When CsIrS₂ in R3̄m is calculated with vdW-DF-cx, the volume is 21.8 Å³ per atom.